{"compound": "monoclinic In2Al3P2As3", "space_group": "C2, no. 5", "system": "(100) facet, 4.5 Å thin film", "method": "PET-OMAD-S (machine-learned potential)", "surface energy [J m-2]": 1.05}
{"compound": "La3Fe2N3P2", "space_group": "I4/mmm", "system": "(100) surface, 3.8 Å film", "method": "DFT (PBEsol)", "surface energy [J m-2]": 1.53}
{"compound": "In4PAs3", "space_group": "Pmn21", "system": "(110) surface, 8.3 Å film", "method": "PET-MAD-S 1.6+D3(BJ) (machine-learned potential)", "surface energy [J m-2]": 0.94}
{"compound": "tetragonal Mg4ZnIn5", "space_group": "P4/mmm, no. 123", "system": "(101) facet, 6.3 Å thin film", "method": "hybrid DFT (HSE06)", "remark": "doubtful: it includes the strain energy of another functional's geometry", "surface energy [J m-2]": 0.55}
{"compound": "tetragonal WRh3Al2", "space_group": "P4/mmm, no. 123", "system": "(101) facet, 11.0 Å thin film", "method": "DFT (PBEsol)", "surface energy [J m-2]": 2.75}
{"compound": "monoclinic Ta10W", "space_group": "C2/m, no. 12", "system": "(100) facet, 17.5 Å thin film", "method": "DFT (r2SCAN)", "surface energy [J m-2]": 2.90}
{"compound": "monoclinic CaWO4", "space_group": "P2/c, no. 13", "system": "(010) facet, 17.3 Å thin film", "method": "DFT (PBEsol)", "surface energy [J m-2]": 0.37}
{"compound": "tetragonal Ti4Co5Ag", "space_group": "P4/mmm, no. 123", "system": "(110) facet, 4.2 Å thin film", "method": "DFT (PBEsol)", "surface energy [J m-2]": 1.98}
{"compound": "monoclinic BaAgBiSe3", "space_group": "P21/m, no. 11", "system": "(010) facet, 6.4 Å thin film", "method": "SCAN+rVV10", "remark": "doubtful: it includes the strain energy of another functional's geometry", "surface energy [J m-2]": 0.65}
{"compound": "rhombohedral Mg2Hf2Pt3", "space_group": "R-3m, no. 166", "system": "(10-11) facet, 7.8 Å thin film", "method": "r2SCAN+D3(BJ)-ATM", "surface energy [J m-2]": 2.02}
{"compound": "monoclinic La2C2O", "space_group": "C2/c, no. 15", "system": "(010) facet, 8.6 Å thin film", "method": "DFT (r2SCAN)", "surface energy [J m-2]": 0.79}
{"compound": "La3CoBi", "space_group": "I4/mcm", "system": "(100) surface, 11.2 Å film", "method": "MACE-MPA-0 (machine-learned potential)", "remark": "doubtful", "surface energy [J m-2]": 0.68}
{"compound": "VGa3", "space_group": "I4/mmm", "system": "(100) surface, 3.7 Å film", "method": "DFT (LDA)", "remark": "doubtful: it includes the strain energy of another functional's geometry", "surface energy [J m-2]": 1.88}
{"compound": "tetragonal Ti3Ag", "space_group": "P4/nmm, no. 129", "system": "(100) facet, 8.6 Å thin film", "method": "DFT (r2SCAN)", "surface energy [J m-2]": 1.89}
{"compound": "tetragonal Au4GaSnSb2", "space_group": "I4/mmm, no. 139", "system": "(100) facet, 14.0 Å thin film", "method": "DFT (r2SCAN)", "surface energy [J m-2]": 0.45}
{"compound": "rhombohedral CoCu", "space_group": "R-3m, no. 166", "system": "(11-20) facet, 6.2 Å thin film", "method": "MEAM (force field)", "surface energy [J m-2]": 1.75}
{"compound": "Rb2AgNiF6", "space_group": "Fm-3m", "system": "(110) surface, 8.9 Å film", "method": "SevenNet-l3i5 (machine-learned potential)", "surface energy [J m-2]": 0.47}
{"compound": "hexagonal Sc2S", "space_group": "P63/mmc, no. 194", "system": "(10-10) facet, 8.9 Å thin film", "method": "DFT (PBEsol)", "surface energy [J m-2]": 1.38}
{"compound": "Au4Ag3Al", "space_group": "P4/mmm", "system": "(110) surface, 8.4 Å film", "method": "DFT (r2SCAN)", "surface energy [J m-2]": 0.98}
{"compound": "rhombohedral Ir2Cu3", "space_group": "R-3m, no. 166", "system": "(10-11) facet, 9.2 Å thin film", "method": "r2SCAN+SOC", "remark": "doubtful: it includes the strain energy of another functional's geometry", "surface energy [J m-2]": 2.31}
{"compound": "trigonal SrMgPt2Si2", "space_group": "P-3m1, no. 164", "system": "(11-20) facet, 8.5 Å thin film", "method": "DFT (r2SCAN)", "surface energy [J m-2]": 1.09}
{"compound": "tetragonal Mo4Rh5Zn", "space_group": "P4/mmm, no. 123", "system": "(101) facet, 10.8 Å thin film", "method": "DFT (PBEsol)", "surface energy [J m-2]": 2.98}
{"compound": "rhombohedral RhPt3Sb8", "space_group": "R-3, no. 148", "system": "(0001) facet, 7.4 Å thin film", "method": "DFT (PBEsol)", "surface energy [J m-2]": 1.13}
{"compound": "trigonal BaV2CoO8", "space_group": "P-3, no. 147", "system": "(10-10) facet, 8.9 Å thin film", "method": "SevenNet-0 (machine-learned potential)", "surface energy [J m-2]": 0.39}
{"compound": "tetragonal TiGeO4", "space_group": "I-4m2, no. 119", "system": "(100) facet, 3.7 Å thin film", "method": "DFT (r2SCAN)", "surface energy [J m-2]": 0.77}
{"compound": "YHfP2", "space_group": "R-3m", "system": "(11-20) surface, 7.6 Å film", "method": "mBEEF", "remark": "doubtful: it includes the strain energy of another functional's geometry", "surface energy [J m-2]": 1.46}
{"compound": "tetragonal Zr4PtSi", "space_group": "P4/mcc, no. 124", "system": "(101) facet, 4.2 Å thin film", "method": "DFT (r2SCAN)", "surface energy [J m-2]": 1.86}
{"compound": "orthorhombic Mn2Co3Si", "space_group": "Cmmm, no. 65", "system": "(010) facet, 17.9 Å thin film", "method": "PET-OMat-S (machine-learned potential)", "surface energy [J m-2]": 2.05}
{"compound": "Hg3Zn2Te5", "space_group": "Imm2", "system": "(100) surface, 6.7 Å film", "method": "DFT (PBEsol)", "surface energy [J m-2]": 0.25}
{"compound": "trigonal SrSiV2O8", "space_group": "P-3, no. 147", "system": "(10-10) facet, 4.6 Å thin film", "method": "WC", "remark": "doubtful: it includes the strain energy of another functional's geometry", "surface energy [J m-2]": 0.72}
{"compound": "rhombohedral Sc4Au3Ge", "space_group": "R-3m, no. 166", "system": "(10-10) facet, 5.5 Å thin film", "method": "DFT (PBEsol)", "surface energy [J m-2]": 1.30}
{"compound": "hexagonal PdS", "space_group": "P63/mmc, no. 194", "system": "(11-20) facet, 7.2 Å thin film", "method": "BLYP", "remark": "doubtful: it includes the strain energy of another functional's geometry", "surface energy [J m-2]": 0.21}